Calculations on an In atom (bonded to 5 O; to 6 O without the defect; 3.27 Å from the defect) at an O vacancy holding one H (charge -1; as H on metal; the missing O was bonded to 2 In and 1 Zn; nearest metals In at 1.9 Å, Zn at 2.2 Å, In at 2.2 Å, Ga at 3.3 Å and Ga at 3.6 Å) in InGaZnO4 with an amorphous structure with r2SCAN (remark: not checked against measurements; a learned potential made the glass; it may ionize in a larger cell; metals trap two of the electrons, and in HSE06 such forms are almost never as stable as charge +1; includes a lasting rearrangement of the glass; without the cell's charged background, about 0.2 eV higher per unit of positive charge; with the core hole its sign may differ) yield an initial-state contribution to the In 1s binding energy shift from the average over In atoms in the defect-free film of 0.14 eV and an initial-state ΔBE(In 1s) vs. the same atom without the defect of 0.20 eV.